First-principles data

Formula  Symmetry  Theory  Electron band mass [m0]
SrZnPBr  R-3m, No. 166  r²SCAN+rVV10  0.20
PaIrSn  F-43m, No. 216  DFT-r2SCAN  1.30
MgV4O10  Pmm2, No. 25  r²SCAN+U  4.70
C16H17NO2S  P21, No. 4  r²SCAN+rVV10  5.80
Cs2Pb2Cl5F  Amm2, No. 38  r²SCAN+rVV10  0.44
Rb2Bi2O5  P1, No. 1  DFT-r2SCAN  1.90
Ba2CaCu2CdO6  P4/mmm, No. 123  DFT-r2SCAN  0.99
Rb2CaCeSe4  P2/m  r²SCAN+rVV10  35.00
La6Al2GeS14  P3, No. 143  DFT-r2SCAN  2.50
Eu2MgWO6  I4/m, No. 87  DFT-r2SCAN  1.90
MgCd4S5  I-4, No. 82  r²SCAN+rVV10  0.20
Rb4OTe  Cmcm, No. 63  r²SCAN+rVV10  0.32
wurtz-kesterite Li2ZnGeSe4  -  DFT-r2SCAN  0.84
KP4N7  Pmn21  DFT-r2SCAN  1.10
C8H22MnSi2  P-1, No. 2  r²SCAN+rVV10  5.30
InPO4·H2O  P-1, No. 2  DFT-r2SCAN  0.47
C7H13Cl2N3OPt  P-1, No. 2  r²SCAN+rVV10  5.40
LuZn3P3  P63/mmc, No. 194  DFT-r2SCAN  0.42
HgVCl2  P-3m1, No. 164  r²SCAN+U+rVV10  0.27
Zn2Ti3O8  P63mc, No. 186  DFT-r2SCAN  2.80
Sr2Zn2As3  C2/m, No. 12  DFT-r2SCAN  0.28
La5AlSi2O13  Pm, No. 6  DFT-r2SCAN  24.00
MnSeS  R3m  r²SCAN+rVV10  1.00
AgNi2RuO6  R3, No. 146  r²SCAN+U  2.00